Calculated properties

RPBE//rev-vdW-DF2 gives CH3OH(ads) → CH3O(ads) + H(ads) on acetylacetonate-covered Ir(111) (3.1 ligands/nm²) (1.61 nm² cell, acac: acetylacetonate) (remark: the layer has a lower arrangement that the search missed; the layer rearranges into a higher form than its reference, and a lower one may exist; the search may have missed a lower arrangement of the layer; it binds differently on the clean surface; the clean surface's cell may differ in width) an energy of the transition state less that on the clean surface, both relative to the gas of 0.72 eV.
r2SCAN+rVV10//rev-vdW-DF2 gives the reaction TaI2* → TaI* + I* on Al-terminated Al3Ta(110) precovered with 17.2 Al per nm² (1.4 nm² cell) (remark: the same calculation in rev-vdW-DF2 missed its lab check on clean surfaces' barriers; the top lies below the separated reactants or products) an energy of the transition state less that on the clean surface, both relative to the gas of -0.11 eV.
rev-vdW-DF2 gives the surface reaction (CH3)3CNH2_ads → CH3C(CH2)(CH3)NH2_ads + H_ads on Mo(110) with 10.7 × 10¹⁴ cm⁻² of preadsorbed F (A = 1.12 nm²) (remark: this method missed its lab check on clean surfaces' barriers; the layer has a lower arrangement that the search missed; the layer rearranges into a higher form than its reference, and a lower one may exist) an energy of the transition state less that on the clean surface, both relative to the gas of 0.05 eV.
r2SCAN+rVV10//rev-vdW-DF2 gives the surface reaction HCOOH(ads) → HCOO(ads) + H(ads) on Cp-covered Ru(0001) (1.3 Cp nm⁻²) (A = 1.59 nm²) (remark: the same calculation in rev-vdW-DF2 missed its lab check on clean surfaces' barriers; the clean surface's cell may differ in width) an energy of the transition state less that on the clean surface, both relative to the gas of -0.12 eV.
optB88-vdW//rev-vdW-DF2 gives CH3CH2OH* → CH3CH2O* + H* on Rh(111) at a MeCp precoverage of 1.9 nm⁻² (A = 1.57 nm²) (remark: the same calculation in rev-vdW-DF2 missed its lab check on clean surfaces' barriers; it binds differently on the clean surface; the clean surface's cell may differ in width) an energy of the transition state less that on the clean surface, both relative to the gas of -0.13 eV.
rev-vdW-DF2 predicts that the reaction Si3H8* → SiH3SiH2* + SiH3* on Si-terminated C54-TiSi2(111) precovered with 1.7 C6H6 per nm² (1.82 nm² cell) (remark: this method missed its lab check on clean surfaces' barriers; it binds differently on the clean surface; the clean surface's cell may differ in width) has an energy of the transition state less that on the clean surface, both relative to the gas of 0.46 eV.
RPBE//rev-vdW-DF2 predicts that the elementary step Si2Cl6* → SiCl2SiCl3* + Cl* on tetragonal MoSi2(112) (Si termination) with C6H6 pre-adsorbed at 1.8 per nm² (A = 1.65 nm²) (remark: the clean surface's cell may differ in width; the clean surface's value is doubtful; it binds differently on the clean surface) has an energy of the transition state less that on the clean surface, both relative to the gas of 0.06 eV.
rev-vdW-DF2 predicts that WBr(ad) → W(ad) + Br(ad) on the Si-terminated tetragonal WSi2(112) slab pre-dosed with 14.5 Si per nm² (A = 1.24 nm²) (remark: this method missed its lab check on clean surfaces' barriers; the barrier may be too high, as the path starts above the reactants' lowest state; the search may have missed a lower arrangement of the layer) has an energy of the transition state less that on the clean surface, both relative to the gas of -0.17 eV.
rev-vdW-DF2 gives the reaction SiH2I2* → SiH2I* + I* on Ru/Si-terminated CsCl-type RuSi(110) precovered with 12.3 O per nm² (A = 0.97 nm²) (remark: this method missed its lab check on clean surfaces' barriers; the layer has a lower arrangement that the search missed; the surface itself rearranges; counts from the reactant's rearranged layer; the search may have missed a lower arrangement of the layer; may include a further rebuilding of the surface; it binds differently on the clean surface; the clean surface's value is doubtful) an energy of the transition state less that on the clean surface, both relative to the gas of 2.62 eV.
RPBE//rev-vdW-DF2 gives the reaction Co(Me-amd)2* → Co(CH3NC(CH3)NCH2)(Me-amd)* + H* on Co/Si-terminated CoSi(100) precovered with 20.5 Co per nm² (1.56 nm² cell, Me-amd: N,N'-dimethylacetamidinate) (remark: may include the slab's own magnetism; the clean surface was searched harder than the layer; it binds differently on the clean surface) an energy of the transition state less that on the clean surface, both relative to the gas of -0.21 eV.
r2SCAN+rVV10//rev-vdW-DF2 gives the reaction Ti(CH3)Cl3* → Ti(CH2)Cl3* + H* on Al-terminated γ-TiAl(110) precovered with 8.8 Cl per nm² (1.37 nm² cell) (remark: the same calculation in rev-vdW-DF2 missed its lab check on clean surfaces' barriers; the layer has a lower arrangement that the search missed; the surface itself rearranges; counts from the reactant's rearranged layer; the search may have missed a lower arrangement of the layer; may include a further rebuilding of the surface; the layer is metastable; the slab's lower magnetic state isn't used; it binds differently on the clean surface) an energy of the transition state less that on the clean surface, both relative to the gas of 1.88 eV.
RPBE//rev-vdW-DF2 predicts that the reaction Cu(hfac)(cod)* → Cu(hfac)* + cod* on Al-terminated θ-CuAl2(001) precovered with 1.6 hfac per nm² (1.83 nm² cell, cod: 1,5-cyclooctadiene, hfac: hexafluoroacetylacetonate) (remark: the barrier may be far too high, as the path may not begin at the reactant's lowest pose; the surface itself rearranges; the layer rearranges into a higher form than its reference, and a lower one may exist; it binds differently on the clean surface; further bonds break past the saddle) has an energy of the transition state less that on the clean surface, both relative to the gas of 1.85 eV.
r2SCAN+rVV10//rev-vdW-DF2 gives the reaction HCl* → Cl* + H* on Si-terminated NbSi2(10-12) precovered with 9.1 Cl per nm² (1.53 nm² cell) (remark: the same calculation in rev-vdW-DF2 missed its lab check on clean surfaces' barriers; the layer has a lower arrangement that the search missed; the surface itself rearranges; counts from the reactant's rearranged layer; the search may have missed a lower arrangement of the layer; may include a further rebuilding of the surface; the clean surface was searched harder than the layer; the clean surface's value is doubtful) an energy of the transition state less that on the clean surface, both relative to the gas of 0.95 eV.
optB88-vdW//rev-vdW-DF2 predicts that the reaction Ru(tmm)(CO)3* → Ru(tmm)(CO)2* + CO* on Al-terminated RuAl(100) precovered with 1.9 tmm per nm² (1.61 nm² cell, tmm: trimethylenemethane) (remark: the same calculation in rev-vdW-DF2 missed its lab check on clean surfaces' barriers; it binds differently on the clean surface) has an energy of the transition state less that on the clean surface, both relative to the gas of -0.13 eV.
rev-vdW-DF2 gives the reaction Ni(EtCp)2* → Ni(EtCp)* + (EtCp)* on Ni/Si-terminated NiSi(111) precovered with 1.3 (EtCp) per nm² (A = 1.54 nm²) (remark: this method missed its lab check on clean surfaces' barriers; DFT didn't follow the whole path; the clean surface's cell may differ in width; the clean surface's value is doubtful) an energy of the transition state less that on the clean surface, both relative to the gas of 0.70 eV.